First-principles data

When MoO2Cl2 adsorbed on a full inhibitor layer of butylphosphonic acid (bound by BuPO3H2 + OH* → PC4H10O3* + H2O; 3.4 per nm²) on amorphous SiO2 surface with an OH density of 4.1 nm⁻² (10 Pa gas pressure, 1.45 nm² cell) is calculated with transition-state theory on optB88-vdW//r²SCAN+rVV10 (remark: not checked against measurements; one patch of a glass that a learned potential made; the slab has a lower form; with estimated vibrations), the log10 of the equilibrium fractional coverage by the intact molecule, ignoring reactions (400 °C) is -7.1. We ran transition-state theory on rev-vdW-DF2//r²SCAN+rVV10 on tricarbonyl(cycloheptatriene)molybdenum adsorbed on a full inhibitor layer of (dimethylamino)trimethylsilane (bound by SiMe3(NMe2) → SiC5H14N* + ½ H2; 2.0 per nm²) on clean Mo(110) surface (10 Pa gas pressure, 1.54 nm² cell) (remark: not checked against measurements; it binds more strongly between the inhibitors; with estimated vibrations) and found that its log10 of the equilibrium fractional coverage by the intact molecule, ignoring reactions (250 °C) is -10.1.